Simulation summary

the reaction Sc(MeCp)3* → Sc(MeCp)2* + (MeCp)* on Al/Sc-terminated Al3Sc(111) precovered with 6.9 CH3 per nm² (2.03 nm² cell) was studied in harmonic transition-state theory on RPBE//rev-vdW-DF2 (remark: only an estimate, as no saddle converged; may be too fast, as any rise to the separated fragments isn't counted), where its log10 γ (reaction probability per gas-phase collision with the surface, no blocking by the layer, 300 °C) equals -35.6.
Within harmonic transition-state theory on RPBE//rev-vdW-DF2, the reaction Ni(dmap)2* → Ni(CH3N(CH3)CHCH(CH3)O)(dmap)* + H* on Ni/Si-terminated NiSi(111) precovered with 3.9 I per nm² (1.54 nm² cell, dmap: 1-dimethylamino-2-propoxide) (remark: the barrier may be far too high, as the path may not begin at the reactant's lowest pose; the layer rearranges into a higher form than its reference, and a lower one may exist; any barrier to entering the layer is left out; may be too fast, as any rise to the separated fragments isn't counted) is found to have a log10 γ (reaction probability per gas-phase collision with the surface, no blocking by the layer, 300 °C) of -21.8.
Within harmonic transition-state theory on rev-vdW-DF2, the step Al(N(CH₃)₂)3* ⟶ Al(N(CH₃)₂)2* + N(CH₃)₂* over Al-terminated RuAl(100) bearing 5.0 × 10¹⁴ Cl atoms cm⁻² (1.61 nm² cell) (remark: this method missed its lab check on clean surfaces' barriers; the layer rearranges into a higher form than its reference, and a lower one may exist; any barrier to entering the layer is left out; may be too fast, as any rise to the separated fragments isn't counted) is found to have a log10 γ (reaction probability per gas-phase collision with the surface, no blocking by the layer, 300 °C) of 0.0.
Within harmonic transition-state theory on r²SCAN+rVV10//rev-vdW-DF2, the reaction AlI3* → AlI2* + I* on Al-terminated γ-TiAl(110) precovered with 8.8 Cl per nm² (1.37 nm² cell) (remark: the same calculation in rev-vdW-DF2 missed its lab check on clean surfaces' barriers; the layer has a lower arrangement that the search missed; the surface itself rearranges; the layer rearranges into a higher form than its reference, and a lower one may exist; the search may have missed a lower arrangement of the layer; may include a further rebuilding of the surface; the layer is metastable; any barrier to entering the layer is left out; the slab's lower magnetic state isn't used; may be too fast, as any rise to the separated fragments isn't counted) is found to have a log10 γ (reaction probability per gas-phase collision with the surface, no blocking by the layer, 300 °C) of 0.0.
Within harmonic transition-state theory on r²SCAN+rVV10//rev-vdW-DF2, the TiSi₂(111) surface reaction SiH₄* → SiH₃* + H* (C54 structure, Si-terminated slab, 15.4 at./nm² of preadsorbed F) (1.36 nm² cell) (remark: the same calculation in rev-vdW-DF2 missed its lab check on clean surfaces' barriers; the layer has a lower arrangement that the search missed; the surface itself rearranges; counts from the reactant's rearranged layer; may include a further rebuilding of the surface; the barrier may be too low, as DFT didn't follow the whole path) is found to have a log10 γ (reaction probability per gas-phase collision with the surface, no blocking by the layer, 300 °C) of -12.6.
the reaction Mo((CH3)3CN)2Cl2* → Mo((CH3)3CN)Cl2* + (CH3)3CN* on Mo(110) precovered with 9.1 CO per nm² (1.75 nm² cell) was studied in harmonic transition-state theory on rev-vdW-DF2 (remark: this method missed its lab check on clean surfaces' barriers; the barrier may be far too high, as the path may not begin at the reactant's lowest pose; the surface itself rearranges; the layer rearranges into a higher form than its reference, and a lower one may exist; any barrier to entering the layer is left out; only an estimate, as no saddle converged; may be too fast, as any rise to the separated fragments isn't counted), where its log10 γ (reaction probability per gas-phase collision with the surface, no blocking by the layer, 300 °C) equals -1.0.
bond scission in SiCl₄* yielding SiCl₃* + Cl* on Si-terminated NiSi₂(111) after adsorption of an additional 15.6 Si atoms nm⁻² (1.15 nm² cell) was studied in harmonic transition-state theory on RPBE//rev-vdW-DF2 (remark: may be too fast, as any rise to the separated fragments isn't counted), where its log10 of the reactive sticking coefficient at 300 °C equals -14.8.
Within harmonic transition-state theory on optB88-vdW//rev-vdW-DF2, the reaction Rh(CH2CHCHCH2)(Cp)* → Rh(Cp)* + CH2CHCHCH2* on Rh(111) precovered with 5.7 NH per nm² (1.57 nm² cell) (remark: the same calculation in rev-vdW-DF2 missed its lab check on clean surfaces' barriers; the barrier may be too high, as the path starts above the reactants' lowest state; the saddle has no imaginary mode on a rigid slab; DFT didn't follow the whole path; may be too fast, as any rise to the separated fragments isn't counted) is found to have a log10 γ (reaction probability per gas-phase collision with the surface, no blocking by the layer, 300 °C) of -3.2.
the reaction SiH3N(CH3)2* → N(CH3)2* + SiH3* on Co/Si-terminated CoSi(100) precovered with 3.2 Me-amd per nm² (1.56 nm² cell, Me-amd: N,N'-dimethylacetamidinate) was studied in harmonic transition-state theory on rev-vdW-DF2 (remark: this method missed its lab check on clean surfaces' barriers; the layer has a lower arrangement that the search missed; only an estimate, as no saddle converged; may be too fast, as any rise to the separated fragments isn't counted), where its log10 γ (reaction probability per gas-phase collision with the surface, no blocking by the layer, 300 °C) equals -16.4.
Within harmonic transition-state theory on r²SCAN+rVV10//rev-vdW-DF2, the reaction (CH3)2NNH2* → N(CH3)2* + NH2* on Ir(111) precovered with 2.5 Me-amd per nm² (1.61 nm² cell, Me-amd: N,N'-dimethylacetamidinate) (remark: the same calculation in rev-vdW-DF2 missed its lab check on clean surfaces' barriers; any barrier to entering the layer is left out; may be too fast, as any rise to the separated fragments isn't counted) is found to have a log10 γ (reaction probability per gas-phase collision with the surface, no blocking by the layer, 300 °C) of 0.0.
the reaction Zn(C2H5)2* → Zn(C2H5)* + C2H5* on Ru(0001) precovered with 3.1 Me-amd per nm² (1.59 nm² cell, Me-amd: N,N'-dimethylacetamidinate) was studied in harmonic transition-state theory on r²SCAN+rVV10//rev-vdW-DF2 (remark: the same calculation in rev-vdW-DF2 missed its lab check on clean surfaces' barriers; any barrier to entering the layer is left out; may be too fast, as any rise to the separated fragments isn't counted), where its log10 γ (reaction probability per gas-phase collision with the surface, no blocking by the layer, 300 °C) equals 0.0.
Within harmonic transition-state theory on optB88-vdW//rev-vdW-DF2, the reaction Si₂Cl₆* → SiCl₂SiCl₃* + Cl* on Si-terminated Mo₃Si(110) precovered with 3.0 CO per nm² (1.35 nm² cell) (remark: the same calculation in rev-vdW-DF2 missed its lab check on clean surfaces' barriers; any barrier to entering the layer is left out; DFT didn't follow the whole path; may be too fast, as any rise to the separated fragments isn't counted) is found to have a log10 γ (reaction probability per gas-phase collision with the surface, no blocking by the layer, 300 °C) of -0.1.
Within harmonic transition-state theory on RPBE//rev-vdW-DF2, the reaction TiCl₄* → TiCl₃* + Cl* on Al-terminated Al₃Ti(110) precovered with 5.7 C₂H₅ per nm² (1.4 nm² cell) (remark: the program warned about an electronic state; the layer rearranges into a higher form than its reference, and a lower one may exist; only an estimate, as no saddle converged; may be too fast, as any rise to the separated fragments isn't counted) is found to have a log10 γ (reaction probability per gas-phase collision with the surface, no blocking by the layer, 300 °C) of -22.8.
Within harmonic transition-state theory on r²SCAN+rVV10//rev-vdW-DF2, Si₃H₈* → SiH₃SiHSiH₃* + H* on Br-precovered, Si-terminated tetragonal WSi₂(112) (6.4 Br/nm²) (1.24 nm² cell) (remark: the same calculation in rev-vdW-DF2 missed its lab check on clean surfaces' barriers; the layer has a lower arrangement that the search missed; the surface itself rearranges; the layer rearranges into a higher form than its reference, and a lower one may exist) is found to have a log10 γ (reaction probability per gas-phase collision with the surface, no blocking by the layer, 300 °C) of -10.1.
Within harmonic transition-state theory on RPBE//rev-vdW-DF2, bond scission SiH₃N(CH₃)₂* → SiH₂N(CH₃)₂* + H* on Ru/Si-terminated CsCl-structure RuSi(110) bearing 4.1 coadsorbed N(CH₃)₂ per nm² (0.97 nm² cell) (remark: the surface itself rearranges; the layer rearranges into a higher form than its reference, and a lower one may exist; an earlier saddle may be higher; may be too fast, as any rise to the separated fragments isn't counted) is found to have a log10 γ (reaction probability per gas-phase collision with the surface, no blocking by the layer, 300 °C) of -12.7.
Within harmonic transition-state theory on RPBE//rev-vdW-DF2, the reaction CoCp(CO)2* → CoCp(CO)* + CO* on Si-terminated CoSi2(111) precovered with 2.7 N(CH3)2 per nm² (1.49 nm² cell) (remark: may be too fast, as any rise to the separated fragments isn't counted) is found to have a log10 γ (reaction probability per gas-phase collision with the surface, no blocking by the layer, 300 °C) of -14.7.